Calculated properties

We ran r2SCAN+rVV10 on Na3Bi2ScSe6 (C2/m) and found that its Sc–Se nearest-neighbor distance is 2.75 angstrom, its Bi–Se nearest-neighbor distance is 2.92 angstrom and its Na–Se nearest-neighbor distance is 2.95 angstrom.
We ran HSE06 on AuSn2SeS3 (R-3m) and found that its calculated minimum direct energy gap is 1.28 eV, its calculated band gap including spin-orbit coupling is 0.48 eV and its calculated direct band gap with SOC is 1.19 eV.
When AgCuSn₂Se₄ (#42) is calculated with r2SCAN+rVV10, the PDOS(EF) of silver 4d orbitals per eV per atom of Ag is 0.027, the PDOS(EF) of copper 3d orbitals per eV per atom of Cu is 0.16, the PDOS(EF) of tin 5s orbitals per eV per atom of Sn is 0.12, the PDOS(EF) of tin 5p orbitals per eV per atom of Sn is 0.14 and the PDOS(EF) of selenium 4p orbitals per eV per atom of Se is 0.17.
We ran r2SCAN+rVV10 on Ba₂MgSe₃ (#62) and found that its principal component of the electric field gradient at the magnesium site is 0.24 ×10²¹ V/m², its EFG asymmetry parameter η at the Mg site is 0.83, its magnitude of the Mg quadrupole coupling constant is 1.14 MHz and its max. NQR freq. (Mg) is 0.311 MHz.
We ran r2SCAN on SmTbO₂Se (#156) and found that its effective mass of conduction electrons within the a–b plane is 0.57 m_e and its effective mass of electrons along the crystallographic c axis is 0.80 m_e.
We ran GW (G0W0@r2SCAN) on Sr₂CoWO₆ (strontium cobalt tungstate) (#2) and found that its calculated minimum direct energy gap is 2.31 eV, its calculated band gap including spin-orbit coupling is 1.98 eV, its QP renormalization factor Z_VBM is 0.62 and its spectral weight of the quasiparticle peak at the CBM is 0.67.
We ran r2SCAN on ordered BaPd₃As₀.₅P₀.₅ (#166) and found that its PDOS(EF) of barium 5d orbitals per eV per atom of Ba is 0.31, its PDOS(EF) of palladium 4d orbitals per eV per atom of Pd is 0.39, its PDOS(EF) of arsenic 4s orbitals per eV per atom of As is 0.028, its PDOS(EF) of arsenic 4p orbitals per eV per atom of As is 0.91 and its PDOS(EF) of phosphorus 3p orbitals per eV per atom of P is 0.39.
When ScV(PO₄)₂ (#12) is calculated with HSE06, the calculated minimum direct energy gap is 3.47 eV.
We ran r2SCAN on Mn2VS4 (P-1) and found that its volume dependence of the magnetic moment, ∂ln m/∂ln V is 0.44 and its B is 62.8 GPa.
We ran r2SCAN+rVV10 on Sr₂CdCl₆ (#14) and found that its E_hull is 16 meV atom⁻¹, its cohesive energy is 3.87 eV per atom and its ρ is 3.58 g/cm^3.
When C₁₇H₂₀O₂ (#2) is calculated with r2SCAN+rVV10, the C–H nearest-neighbor distance is 1.08 angstrom, the C–O nearest-neighbor distance is 1.21 angstrom and the distance between nearest carbon atoms is 1.36 angstrom.
We ran r2SCAN+U on Na₉U₃Si₄O₂₀F₂ (#10) and found that its shear modulus of elasticity is 36.3 GPa, its Young's modulus of elasticity is 93.0 GPa, its Poisson's ratio ν is 0.28, its ρ is 4.53 g/cm^3, its B is 68.9 GPa and its universal anisotropy factor AU is 0.47.